Simulation summary

## cristobalite-like germanium diselenide [I-42d], Er replacing Ge
r2SCAN+rVV10 results
Bader charge of the Er atom (defect charge +1): 1.86 e
Bader charge of the Er atom (defect charge -1): 1.82 e